{"compound": "gas-phase reaction LaH3 + NH3 → LaH2(NH2) + H2", "method": "r2SCAN-D4//PBE0-D3(BJ)", "remark": "not checked against measurements; the reactants first form a complex; the barrier from the reactants' complex may be much higher", "ΔH‡ (298 K), one step, relative to separated reactants [kJ/mol]": -76.8}
{"compound": "gas-phase reaction Sn(OEt)4 → SnH(OEt)3 + MeCHO", "method": "ωB97M(2)//PBE0-D3(BJ)", "remark": "not checked against measurements", "one-step enthalpy of the transition state relative to the reactants at 298 K [kJ/mol]": 193.7}